DFT results

- low-density a-InGaZnO₄ model with ρ = 4.75 g·cm⁻³, O atom (bonded to 1 In, 1 Ga and 1 Zn at 1.83 to 2.09 Å) (the lower in coupling of 2 such), no defects, quench #7: r2SCAN meta-GGA (remark: such values missed their lab check; a learned potential made the glass) ¹⁷O quadrupolar coupling constant C_Q 4.09 MHz, quadrupole asymmetry parameter η 0.75